formula	symmetry	system	theory	remark	result
pyrophanite (MnTiO3)	R-3	-	r2SCAN+U	-	net spin moment 0.00 μB/atom
U₂Co₂Al	P4/mbm, no. 127	element: H	DFT (r2SCAN)	-	mean binding energy of hydrogen atoms in the host's interstices 0.21 eV; volume increase of the H-filled structure relative to the unfilled host 13.1 %; inserted H per f.u. 2; energy above competing phases after full H insertion 207 meV per atom; volume increase per H atom 5.6 Å^3
Ru₂InSb₅	C2/m, no. 12	-	r2SCAN+rVV10	-	average volume per atom 25.5 Å³/atom
Sb2Te2S	R-3m	(0001) surface	r2SCAN+rVV10	-	surface energy σ 0.16 J/m^2
Nb₂Mn₄Ga₃C₃	Cmcm, no. 63	-	DFT (r2SCAN)	-	ρ_calc 7.26 g/cm³; E_hull (compound itself excluded from the hull) 51 meV per atom; atomisation energy per atom 5.06 eV/atom; electronic DOS g(EF) 0.31 per eV per atom
YNb₃Fe₈	P3m1, no. 156	-	DFT (r2SCAN)	-	calculated band gap 0.00 eV
LuCuO₃	Cmc2₁, no. 36	-	r2SCAN+U	-	average volume per atom 11.7 Å³/atom
Y₂MoO₅	P1̄, no. 2	-	DFT (r2SCAN)	the magnetic order is undecided	maximum local magnetic moment 0.21 μB; magnetization 0.04 T; min(E_non-FM) − EFM -1 meV per magnetic atom
Li₂VN₂	P4₂/nmc, no. 137	(101) surface	DFT (r2SCAN)	-	vacuum work function 1.81 eV
ScC₃N₅	P1̄, no. 2	-	r2SCAN+rVV10	-	calculated band gap 0.00 eV
Pt₂O₃	Cmmm, no. 65	-	DFT (r2SCAN)	-	E_f -0.42 eV/atom
HfTiCr2Mn2	Imm2	-	DFT (r2SCAN)	-	ρ_calc 8.13 g/cm³; E_hull (compound itself excluded from the hull) 76 meV per atom; atomisation energy per atom 4.10 eV/atom; electronic DOS g(EF) 0.85 per eV per atom
Li₃O	P2₁/m, no. 11	-	DFT (r2SCAN)	-	E_f -1.47 eV/atom
V₃Se₅	C2/c, no. 15	-	r2SCAN+rVV10	-	average volume per atom 20.1 Å³/atom
Cu₂Al₂O₅	C2/m, no. 12	-	DFT (r2SCAN)	-	calculated band gap 0.77 eV
BaPdAl₂O₅	C2, no. 5	-	DFT (r2SCAN)	-	average volume per atom 14.5 Å³/atom